{"formula": "amorphous SiO2 with 4.1 Si-CH3 per nm²", "case": "C atom (in C2H6In; bonded to 3 H and In; one of 2 alike) of reacted InMe3 (split into C2H6In (on O) and CH3 (on Si)), coverage 0.69 per nm²", "xc": "PBEsol ΔSCF on r2SCAN+rVV10 geometries", "remark": "its lab check passed, but had no case like this; one small patch, and a learned potential made the glass; other products may be lower", "core-level C 1s binding energy (from the vacuum level of the adsorbate-free surface, calibrated to one measured line) [eV]": 289.28}